Simulation summary

Compound  Symmetry  Case  Theory  Calculated bandgap [eV]
NaTmSe₂  R-3m  -  PBEsol  0.0
ordered Sr₀.₅Ca₀.₅Co₂Ga₂  F222  (1,1) superlattice  HSE06  0.4